DFT results

HSE06 run on Si• with Ge, O and Si back bonds near the interface of HfO2/SiO2 on Si0.75Ge0.25(001) coherently strained to Si, 0.6 Å into the Si0.75Ge0.25 from interface 1, the upper (001) face of Si0.75Ge0.25 against SiO2, total charge -1, reaction: Si-H + H in a bond of the channel → bare Si + H2 (remark: one path at one site in one model; the bonds that change differ from those named; an end point may not be fully relaxed; more than one step, with one saddle converged; this method missed its lab check) finished: energy of the transition state relative to the neutral dangling bond alone, H2 in the gas and an electron at the conduction edge of Si0.75Ge0.25 = 1.14 eV